First-principles data

* RbAuSeS (Pmc21): r2SCAN+rVV10 net magnetic moment 0.00 μB per atom
* LiCuO2 (R-3m): HSE06+D3 net magnetic moment 0.00 μB per atom
* spinel CdAl2Se4: r2SCAN meta-GGA net magnetic moment 0.00 μB per atom
* MnBi (P4/mmm): r2SCAN meta-GGA net magnetic moment 0.00 μB per atom [experiment: MnBi (NiAs type, low-temperature phase, P63/mmc): saturation moment per atom 1.92 μB]
* full-Heusler Ru2TiGe: DFT (PBE) net magnetic moment 0.00 μB per atom
* GdAuAl4Ge2 (R-3m): r2SCAN meta-GGA (remark: the magnetic order is undecided) net magnetic moment 0.89 μB per atom
* LaZrO2N (P212121): HSE06+D3 net magnetic moment 0.00 μB per atom
* CeB3C3 (Pm-3n): r2SCAN meta-GGA net magnetic moment 0.14 μB per atom